HSEsol predicts that tetragonal Pd3PtZnCd [I4/mmm] has a N(E) within ~0.4 eV of E_F of 0.405 states/eV per atom.
r2SCAN+D3(BJ) gives Nb substituting for Ta in Ba2TaRuO6 [Fm-3m] (1 in 4) a N(E) within ~0.4 eV of E_F of 0.290 states/eV per atom, a spin polarization P close to the Fermi level of -84.02 %, a cell spin magnetic moment of 4 μB and a largest on-site spin moment of 0.702 μB.
HISS gives tetragonal Ta4VGe3 [I4/mcm] a N(E) within ~0.4 eV of E_F of 0.344 states/eV per atom.
r²SCAN predicts that trigonal Hf2C [P-3m1] has a N(E) within ~0.4 eV of E_F of 0.635 states/eV per atom, a G_Hill of 66.06 GPa, an E_VRH of 172.5 GPa, an elastic stiffness c11 of 342.8 GPa, an elastic stiffness c12 of 69.02 GPa and an elastic stiffness c13 of 55.64 GPa.
HSEsol gives a neutral Va_{Ti} center (site 2 of 3) in trigonal dititanium trisulfide [P-31c] (40-atom supercell) a N(E) within ~0.4 eV of E_F of 0.364 states/eV per atom.
r²SCAN predicts that an In_{Pd} center (4-fold site) in orthorhombic Y2Pd3AgAl4 [C222] (sublattice concentration 1/9) has a N(E) within ~0.4 eV of E_F of 0.531 states/eV per atom.
LDA gives a Ta_{V} center (site 1 of 2) in monoclinic ZrV2SnSe8 [P2/m] (sublattice concentration 1/4) a N(E) within ~0.4 eV of E_F of 0.551 states/eV per atom, a spin polarization P close to the Fermi level of 47.22 %, a cell spin magnetic moment of 3.53 μB and a largest on-site spin moment of 1.738 μB.
r²SCAN gives a Sr_{Cs} center in cubic Cs2KNiF6 [Fm-3m] (sublattice concentration 1/8) a N(E) within ~0.4 eV of E_F of 0.124 states/eV per atom, a spin polarization P close to the Fermi level of -35.80 %, a cell spin magnetic moment of 7 μB and a largest on-site spin moment of 2.018 μB.
HSE12s gives trigonal Pt5Cu7 [P3m1] a N(E) within ~0.4 eV of E_F of 0.328 states/eV per atom.
HSE gives a Nb_{Np} center in cubic neptunium phosphide [Fm-3m] (sublattice concentration 1/16) a N(E) within ~0.4 eV of E_F of 0.352 states/eV per atom, a spin polarization P close to the Fermi level of 56.04 %, a cell spin magnetic moment of 55.91 μB and a largest on-site spin moment of 3.435 μB.
r²SCAN predicts that Y substituting for Ir in NbIr [P4/mmm] (1 in 16) has a N(E) within ~0.4 eV of E_F of 0.718 states/eV per atom.
GGA-PBEsol predicts that a neutral Va_{Rh} center in monoclinic RhNi3Ge4 [Pm] (32-atom supercell) has a N(E) within ~0.4 eV of E_F of 0.328 states/eV per atom.
SG4 gives a Ta_{Zr} center (next to 4 S and 2 Te) in monoclinic ordered Hf0.5Zr0.5S1.75Te0.25 [Pm] (sublattice concentration 1/4) a N(E) within ~0.4 eV of E_F of 0.264 states/eV per atom.
r2SCAN+D3(BJ)-ATM+SOC gives a neutral Va_{Ag} center (site 3 of 4) in tetragonal Ag9Zn2Al [P4/mmm] (24-atom supercell) a N(E) within ~0.4 eV of E_F of 0.279 states/eV per atom.
HSE gives monoclinic Cu5AsSe6 [C2/m] a N(E) within ~0.4 eV of E_F of 0.397 states/eV per atom.
vdW-DF-cx gives monoclinic La3Co2Sn7 [P2/m] a N(E) within ~0.4 eV of E_F of 0.637 states/eV per atom.
HSE predicts that Zn2CuAg [Imma] has a N(E) within ~0.4 eV of E_F of 0.223 states/eV per atom.
vdW-DF3-opt1 predicts that monoclinic Au4Cu2Li3 [C2/m] has a N(E) within ~0.4 eV of E_F of 0.253 states/eV per atom.
WC gives hexagonal niobium diboride [P63/mmc] a N(E) within ~0.4 eV of E_F of 0.124 states/eV per atom.
r²SCAN predicts that orthorhombic W2TiMoTe8 [Pmm2] has a N(E) within ~0.4 eV of E_F of 0.413 states/eV per atom.
HISS gives a neutral C_{i} center in orthorhombic La3Cu4P4 [Immm] (33-atom supercell) a N(E) within ~0.4 eV of E_F of 0.218 states/eV per atom.
GGA-PBEsol gives a Pb_{As} center (site 2 of 3) in orthorhombic Ca2Pt3CuAs4 [C222] (sublattice concentration 1/12) a N(E) within ~0.4 eV of E_F of 0.378 states/eV per atom.
TM predicts that a neutral Va_{Pt} center (next to 2 Pt and 8 Ti) in tetragonal Ti3Pt5 [P4/mmm] (32-atom supercell) has a N(E) within ~0.4 eV of E_F of 0.560 states/eV per atom.
WC predicts that C15 TiCo2 has a N(E) within ~0.4 eV of E_F of 1.410 states/eV per atom.